DFT results

[ωB97M-V//ωB97X-D3(BJ)] the gas-phase dissociation SiOFBr⁻ → SiOBr + F⁻ (remark: not checked against measurements): dissociation energy at 0 K = 4.44 eV
[harmonic transition-state theory on rev-vdW-DF2] loss of one I atom from adsorbed Hf(NH)I₄ to the Hf/N-terminated HfN(100) surface, leaving Hf(NH)I₃* and I* (remark: this method missed its lab check on barriers; the program warned about an electronic state): log10 of the forward rate constant in s⁻¹ (200 °C) = 9.0, log10 of the forward rate constant in s⁻¹ (300 °C) = 9.6, log10 of the forward rate constant in s⁻¹ (400 °C) = 10.0, log10 of the backward rate constant in s⁻¹ (300 °C, per site at unit coverages) = 1.3
[a collision-limit estimate on ωB97M-V//PBE0-D3(BJ)] the gas-phase reaction [AlH2F]2 → 2 AlH2F (remark: not checked against measurements): log10 of an upper bound on the high-pressure rate constant in s⁻¹ (200 °C) = -1.2, log10 of an upper bound on the high-pressure rate constant in s⁻¹ (300 °C) = 2.2, log10 of an upper bound on the high-pressure rate constant in s⁻¹ (400 °C) = 4.5
[r²SCAN] amorphous 2:1:2 indium-gallium-zinc oxide, O atom (bonded to 2 Ga and 2 Zn; 2.81 Å from the defect) at an O vacancy (charge +2; the missing O was bonded to 1 In and 2 Ga; nearest metals Ga at 2.6 Å, In at 2.7 Å, Ga at 2.8 Å, Zn at 3.3 Å and Ga at 3.3 Å) (remark: not checked against measurements; a learned potential made the glass; without the cell's charged background, about 0.2 eV higher per unit of positive charge; with the core hole its sign may differ): initial-state O 1s binding-energy shift (relative to its element's mean in the defect-free film) = 0.27 eV, initial-state O 1s binding-energy shift (relative to the same atom without the defect) = 0.11 eV
[PBE0-D4//rev-vdW-DF2] sublimation 1/2 Ga2(C6H14N3)2(Et)4(s) → GaC10H24N3(g), 1 formula unit per primitive cell of the P1̄ molecular crystal (remark: the same calculation in rev-vdW-DF2 missed its lab check on differences between like compounds): static sublimation energy (no vibrations) = 175.4 kJ/mol, sublimation enthalpy at 298 K (estimated as the static energy minus 2RT) = 170.5 kJ/mol
[r²SCAN] dangling bond of N3≡Ga• type near the Al₀.₂₅Ga₀.₇₅N(0001)/Al₂O₃ interface, interface 1 (Al₂O₃ on Ga-polar Al₀.₂₅Ga₀.₇₅N(0001)), 0.8 Å into the Al₀.₂₅Ga₀.₇₅N (remark: one site in one model; shallow levels aren't counted): stable charge with the Fermi level at the VBM of Al0.25Ga0.75N = 1 e, stable charge with the Fermi level at the CBM of Al0.25Ga0.75N = -1 e
[PBEsol] α-cristobalite SiO2(101) with 4.9 single silanols per nm², band of the antisymmetric Si-O stretch of O bonded to two Si (one mode per cell) at the reacting site after the step O-H* + Si(nPr)Cl3 → O-SiCl3* + C3H8, 1.6 nm² cell (remark: the product may have lower forms): mean length of the stretching bonds = 1.621 Å
[HSE06 (partly with r2SCAN force constants) + T-matrix and Boltzmann transport] sapphire (Al₂O₃), Siᵢ, N_defect = 1e20 cm^-3, charge state +4, free-carrier scattering omitted (remark: the same calculation in r2SCAN missed its lab check on dopants that give free carriers; the defect's scattering is probably a little low): mean phonon-defect scattering rate (2 THz) = 3.1 ns⁻¹, mean phonon-defect scattering rate (3 THz) = 16 ns⁻¹, mean phonon-defect scattering rate (4 THz) = 52 ns⁻¹, mean phonon-defect scattering rate (6 THz) = 350 ns⁻¹, mean phonon-defect scattering rate (8 THz) = 260 ns⁻¹, mean phonon-defect scattering rate (12 THz) = 280 ns⁻¹
[r2SCAN+rVV10] amorphous phase of Ta₂O₅, one N2 molecule, energetically preferred site in one glass model, centered 3.24 Å from the nearest atom of the unperturbed network, closest approach N–O at 2.96 Å, guest at rest (remark: a learned potential made the glass): Bader charge of the molecule = -0.01 e, bond length in the molecule = 1.113 Å, largest displacement of an atom of the glass = 0.05 Å, strain energy of the glass = 0.01 eV
[r2SCAN+rVV10] zinc blende GaN with Mg on 12.5% of the cation sites and Ti on 12.5% of the cation sites, stress-free, one quasi-random Ga36Mg6Ti6N48 cell: effective coordination number of Ga = 4.0, mean bond length of Ga = 1.948 Å, effective coordination number of Ti = 3.9, mean bond length of Ti = 1.920 Å, effective coordination number of Mg = 4.0, mean bond length of Mg = 2.047 Å
[r²SCAN] monoclinic (P21/c) Hf0.5Zr0.5O2 with Ti on 12.5% of the cation sites, clamped to the polar phase's (001) plane at 0% biaxial strain, in its own lowest orientation, one quasi-random Hf14Zr14Ti4O64 cell (remark: not checked against measurements): mean static permittivity (at fixed strain) = 21.8, static permittivity normal to the film (at fixed strain, with its long axis along the film's normal and its twofold axis in the film's plane) = 17.3, mean optical permittivity = 4.97, lowest principal static permittivity (at fixed strain) = 16.7, middle principal static permittivity (at fixed strain) = 23.9, highest principal static permittivity (at fixed strain) = 24.8
[ωB97M-V/SMD//B3LYP-D4] Ge–H bond scission in Ge(OH)₃-H by F⁻(aq), 3 additional explicit water molecules, 1 M etchant, associative mechanism (remark: this method missed its lab check; the change with temperature is unreliable; ωB97M-V's barriers for Ge and SiGe are far above those from measured etch rates): Gibbs energy barrier at 80 °C (largest rise from the reactants or any minimum reached first) = 160.9 kJ/mol, log10 of the Eyring rate per bond in s⁻¹ (80 °C, 1 mol/L of etchant) = -10.9